Simulation summary

## S vacancy with added H near the interface of amorphous HfO2 on monolayer MoS2, 1.5 Å into the monolayer MoS2 from interface 1
HSE06+D3(BJ) results
remark: one site in one model; one charge is only metastable; the passivant doesn't stay bonded at the defect; its depth differs with its charge; this method missed its lab check
E(-1/-2) − E_v, 1L-MoS2: 2.81 eV

## S vacancy with added Cl near the interface of amorphous SiO2 on monolayer MoS2, 1.5 Å into the monolayer MoS2 from interface 1
TASK results
remark: one site in one model; one charge is only metastable; the same calculation in HSE06 missed its lab check
E(0/-1) − E_v, 1L-MoS2: 1.99 eV